[GGA-PBE] Ag2PdSn (Pm), -1.5% biaxial strain in the (100) plane, other dimensions held: density of states within about 0.2 eV of the Fermi level = 0.362 states/eV per atom, energy relative to the unstrained cell = 6.363 meV/atom, mean in-plane stress, positive in tension = -3.742 GPa
[PET-OMat-S (machine-learned potential)] SrRuO3 (I4/mcm), at 5 GPa: enthalpy relative to the Cmcm structure = -28.12 meV/atom
[GGA-PBE] Sr2HfZrO6 (P4/mmm): formation energy = -3.3 eV/atom
[GGA-PBE] orthorhombic tungsten molybdenum oxide (W2MoO9) (Cmmm) (remark: doubtful: it includes the strain energy of another functional's geometry): formation energy = -2.0 eV/atom